Formula & Space group & Case & Functional & Remark & Energy relative to the P-62m structure [meV/atom] \\
\hline
ScAuSn & P6_3/mmc, No. 194 & - & HSEsol & doubtful: it includes the strain energy of another functional's geometry & 66.47 \\
KS (dipotassium disulfide) & P6_3/mmc, No. 194 & started as NiAs type & PET-OMAD-S (machine-learned potential) & - & 580.8 \\